Calculated properties

Crystal & Space group & Method & Result \\
\hline
RbBe$_{2}$AsH$_{2}$ & No. 63 & r2SCAN shifted to the HSE06 gap & refractive index at long wavelengths 2.10; electronic permittivity 4.43; refractive index at 589 nm 2.20; birefringence at long wavelengths 0.128; birefringence at 589 nm 0.161; Abbe number 15 \\
Cu2Ga2TeS3 & C2 & r2SCAN shifted to the HSE06 gap & refractive index at long wavelengths 2.75; electronic permittivity 7.59; refractive index at 589 nm 3.10; birefringence at long wavelengths 0.012; birefringence at 589 nm 0.060; onset of direct absorption at 1 per μm 1.87 eV \\
YAuOTe & No. 67 & r2SCAN shifted to the HSE06 gap & refractive index at long wavelengths 3.11; electronic permittivity 9.68; refractive index at 589 nm 3.56; birefringence at long wavelengths 0.146; birefringence at 589 nm 0.435; onset of direct absorption at 1 per μm 1.69 eV \\
C$_{15}$H$_{10}$CdO$_{6}$ & No. 13 & r2SCAN+rVV10 shifted to the HSE06 gap & refractive index at long wavelengths 1.86; electronic permittivity 3.46; refractive index at 589 nm 1.93; birefringence at long wavelengths 0.440; birefringence at 589 nm 0.523; Abbe number 15 \\